Simulation summary

| Crystal | Space group | Functional | Result |
|---|---|---|---|
| Co9Ta2V | No. 123 | r2SCAN + spin-orbit coupling | orbital moment μL of Ta for spins parallel to the c axis -0.007 μB; μ_orb of Ta (spins ∥ a) -0.009 μB |
| FeMnSi4 | No. 123 | r2SCAN + spin-orbit coupling | μ_orb of Mn (spins ∥ a) 0.031 μB |
| CrRh4Al3 | Pmmm | r2SCAN + spin-orbit coupling | orbital moment μL of Cr for spins parallel to the c axis 0.006 μB; Cr orbital moment for magnetization along the b axis 0.006 μB |
| CuPd8Pt2 | No. 12 | r2SCAN + spin-orbit coupling | orbital contribution to the Pt magnetic moment with spins oriented along [−0.32 0 1] 0.131 μB; Pt orbital moment for magnetization along the b axis 0.114 μB |
| Ti2Mn2RhIrAl2 | P-4m2 | r2SCAN + spin-orbit coupling | μ_orb of Ir (spins ∥ a) 0.009 μB |
| MnPt9Y2 | No. 123 | r2SCAN + spin-orbit coupling | orbital moment μL of Mn for spins parallel to the c axis 0.028 μB; μ_orb of Mn (spins ∥ a) 0.024 μB |
| B2CoMn | No. 31 | r2SCAN + spin-orbit coupling | Mn orbital moment for magnetization along the b axis 0.019 μB; Co orbital moment for magnetization along the b axis 0.016 μB; orbital moment μL of Mn for spins parallel to the c axis 0.011 μB |
| Hf2Mn3Ni | R-3m | r2SCAN + spin-orbit coupling | orbital moment μL of Hf for spins parallel to the c axis -0.053 μB; orbital moment μL of Mn for spins parallel to the c axis -0.003 μB; μ_orb of Hf (spins ∥ a) -0.067 μB; μ_orb of Mn (spins ∥ a) 0.001 μB |
| InRh3V2 | No. 123 | r2SCAN + spin-orbit coupling | μ_orb of V (spins ∥ a) 0.002 μB |
| Fe9LaV2 | No. 166 | r2SCAN + spin-orbit coupling | μ_orb of La (spins ∥ a) -0.011 μB |
| Cl4InMnRb | No. 11 | r2SCAN + spin-orbit coupling | Mn orbital moment for magnetization along the b axis 0.005 μB; orbital contribution to the Mn magnetic moment with spins oriented along [1 0 0.23] 0.005 μB |
| CoPd9Pt2 | No. 123 | r2SCAN + spin-orbit coupling | orbital moment μL of Pt for spins parallel to the c axis 0.138 μB; μ_orb of Pt (spins ∥ a) 0.176 μB |
| CoInRhZr | No. 216 | r2SCAN + spin-orbit coupling | orbital moment μL of Rh for spins parallel to the c axis 0.020 μB; μ_orb of Rh (spins ∥ a) 0.009 μB |
| PtRhV | No. 12 | r2SCAN + spin-orbit coupling | orbital contribution to the V magnetic moment with spins oriented along [0.23 0 1] 0.032 μB; orbital contribution to the Pt magnetic moment with spins oriented along [0.23 0 1] 0.008 μB; orbital contribution to the V magnetic moment with spins oriented along [−0.57 0 1] 0.007 μB; orbital contribution to the Pt magnetic moment with spins oriented along [−0.57 0 1] 0.007 μB |
| Co4Si2Zr | No. 136 | r2SCAN + spin-orbit coupling | orbital moment μL of Zr for spins parallel to the c axis 0.018 μB; μ_orb of Zr (spins ∥ a) 0.009 μB |
| Co2Sc2V | No. 15 | r2SCAN + spin-orbit coupling | orbital contribution to the Sc magnetic moment with spins oriented along [0.26 0 1] -0.002 μB; orbital contribution to the V magnetic moment with spins oriented along [0.26 0 1] -0.006 μB; orbital contribution to the Co magnetic moment with spins oriented along [0.26 0 1] 0.033 μB; Sc orbital moment for magnetization along the b axis -0.002 μB; Co orbital moment for magnetization along the b axis 0.027 μB |
| Y2Ru3Ga | P63/mmc | r2SCAN + spin-orbit coupling | orbital moment μL of Ru for spins parallel to the c axis 0.052 μB; orbital moment μL of Ga for spins parallel to the c axis -0.002 μB; μ_orb of Y (spins ∥ a) -0.011 μB; μ_orb of Ru (spins ∥ a) 0.053 μB; μ_orb of Ga (spins ∥ a) -0.005 μB |
| CoCuPt2 | No. 47 | r2SCAN + spin-orbit coupling | Co orbital moment for magnetization along the b axis 0.076 μB; Pt orbital moment for magnetization along the b axis 0.049 μB; Cu orbital moment for magnetization along the b axis 0.000 μB; μ_orb of Co (spins ∥ a) 0.045 μB; μ_orb of Cu (spins ∥ a) -0.006 μB |
| AuBaCoP | No. 129 | r2SCAN + spin-orbit coupling | orbital moment μL of Co for spins parallel to the c axis 0.011 μB |
| D022 VPd3 | I4/mmm | r2SCAN + spin-orbit coupling | orbital moment μL of V with magnetisation parallel to [1 −1 0] 0.016 μB; orbital moment μL of V for spins parallel to the c axis 0.009 μB |
| Ca2Ga3Mn | No. 194 | r2SCAN + spin-orbit coupling | orbital moment μL of Mn for spins parallel to the c axis 0.009 μB; μ_orb of Mn (spins ∥ a) 0.012 μB |
| TaFeNiRu | Pmmm | r2SCAN + spin-orbit coupling | orbital moment μL of Ni for spins parallel to the c axis 0.018 μB |
| LiMnO2 (lithium manganese(III) oxide) | No. 59 | r2SCAN + spin-orbit coupling | orbital contribution to the Mn magnetic moment with spins oriented along [0.09 1 0] -0.019 μB; orbital moment μL of Mn for spins parallel to the c axis 0.000 μB |
| CoNiRhV | No. 47 | r2SCAN + spin-orbit coupling | μ_orb of Rh (spins ∥ a) 0.021 μB |
| FeMnY | No. 74 | r2SCAN + spin-orbit coupling | μ_orb of Y (spins ∥ a) -0.003 μB; μ_orb of Mn (spins ∥ a) 0.004 μB; μ_orb of Fe (spins ∥ a) 0.055 μB; orbital moment μL of Y for spins parallel to the c axis -0.002 μB; orbital moment μL of Mn for spins parallel to the c axis 0.003 μB; orbital moment μL of Fe for spins parallel to the c axis 0.057 μB |
| Co2TaZr | No. 11 | r2SCAN + spin-orbit coupling | Zr orbital moment for magnetization along the b axis -0.004 μB; Ta orbital moment for magnetization along the b axis -0.002 μB; orbital contribution to the Zr magnetic moment with spins oriented along [1 0 0.17] -0.013 μB; orbital contribution to the Ta magnetic moment with spins oriented along [1 0 0.17] -0.005 μB |
| CrRu4Al3 | P4/mmm | r2SCAN + spin-orbit coupling | orbital moment μL of Cr for spins parallel to the c axis 0.020 μB; μ_orb of Cr (spins ∥ a) 0.002 μB |
| SbScTi | No. 139 | r2SCAN + spin-orbit coupling | orbital moment μL of Ti with magnetisation parallel to [110] -0.020 μB; orbital moment μL of Ti for spins parallel to the c axis -0.017 μB |
| Co2FeGa | No. 123 | r2SCAN + spin-orbit coupling | orbital moment μL of Fe for spins parallel to the c axis 0.048 μB; μ_orb of Fe (spins ∥ a) 0.045 μB |
| Cl5CsEu2 | No. 140 | r2SCAN + spin-orbit coupling | orbital moment μL of Eu for spins parallel to the c axis -0.021 μB; μ_orb of Eu (spins ∥ a) -0.003 μB |
| AgLaNi4 | No. 187 | r2SCAN + spin-orbit coupling | orbital moment μL of La for spins parallel to the c axis -0.006 μB; μ_orb of La (spins ∥ a) -0.006 μB |
| BiMg2MnO6 | No. 146 | r2SCAN + spin-orbit coupling | orbital moment μL of Mn for spins parallel to the c axis -0.016 μB; μ_orb of Mn (spins ∥ a) -0.017 μB |